First-principles data

Crystal  Case  Functional  Remark  Result
(101) face of α-cristobalite SiO₂ bearing 2.4 –OSi(CH3)3 and 2.4 –OH groups per square nanometer  band of the Si-O stretch of OH bonded to Si (mixed with the motion of the slab's own bonds; one mode per cell) at the reacting site before the step O-H* + SiMe3(NMe2) → O-SiMe3* + HNMe2, supercell cross-section 1.6 nm²  r²SCAN+rVV10  one of several forms of this termination  d_avg of the bonds involved in the stretching mode 1.623 Å; Cartesian spring constant between the bonded atoms along the internuclear axis 27.7 eV/Å²; participation of the named motion in the band 78 %
β-Si3N4(0001) with 6.0 NH2 and 6.0 NH per nm²  band of the antisymmetric Si-N stretch of NH2 bonded to two Si (mixed with the bend of NH bonded to two Si; 2 modes per cell) at the reacting site after the step N-MoF5* + NH3 → N-MoF4(NH2)* + HF (earlier: MoF6 binds at N-H and loses F as HF; one surface proton had also moved), 1.5 nm² cell  DFT-PBEsol  the product may have lower forms  d_avg of the bonds involved in the stretching mode 1.822 Å